Simulation summary

When Nb$_4$ZnC$_2$As [P$\bar{6}$m2] (-0.75% (0001) biaxial strain) is calculated with DFT (PBEsol), the volume is 14.0 Å³ per atom.
We ran EAM (force field) on Ni7Mg [Fm-3m] (+0.5% biaxial strain in the (001) plane) and found that its volume is 12.7 Å³ per atom.
We ran DFT (PBEsol) on Mg$_2$SnSiN$_4$ [I$\bar{4}$2m] and found that its volume is 12.1 Å³ per atom.
When Au$_2$AlGaO$_4$ [R$\bar{3}$m] is calculated with MACE-MPA-0+D3(BJ) (machine-learned potential), the volume is 11.7 Å³ per atom.
When Ba$_2$SrAl$_2$SnS$_9$ [P$\bar{3}$m1] is calculated with MACE-MPA-0 (machine-learned potential), the volume is 23.1 Å³ per atom.
When Ti$_2$WRuN$_4$ [P$\bar{6}$m2] is calculated with r2SCAN-L, the volume is 10.1 Å³ per atom.
We ran DFT (PBEsol) on cubic rubidium trifluorocadmate and found that its volume is 17.3 Å³ per atom.
We ran PBEsol+D3(BJ) on neptunium monosulfide [Pm$\bar{3}$m] and found that its volume is 17.5 Å³ per atom.
When Bi3TiAl2O9 [P-3m1] is calculated with MACE-MPA-0 (machine-learned potential), the volume is 11.5 Å³ per atom.
When Cd$_6$SSe$_4$Te [Cm] (4.5 GPa) is calculated with PET-OMat-S (machine-learned potential), the volume is 22.5 Å³ per atom.
We ran r2SCAN+rVV10 on GeTe$_5$ [Cmcm] and found that its volume is 33.8 Å³ per atom.
We ran PET-OMat-S (machine-learned potential) on CoCu3Al6 [P3m1] and found that its volume is 14.5 Å³ per atom.
When SnGeSi8 [Imm2] is calculated with r2SCAN meta-GGA, the volume is 21.6 Å³ per atom.
When K$_2$FeFCl$_4$ [P4/mmm] is calculated with rSCAN (remark: not the ground state), the volume is 25.4 Å³ per atom.
We ran PET-MAD-S 1.6 (machine-learned potential) on Rb$_2$K$_2$AgAuAs$_2$ [Pm] and found that its volume is 31.3 Å³ per atom.
We ran DFT (PBEsol) on MgZn2O3 [I-4m2] and found that its volume is 11.8 Å³ per atom.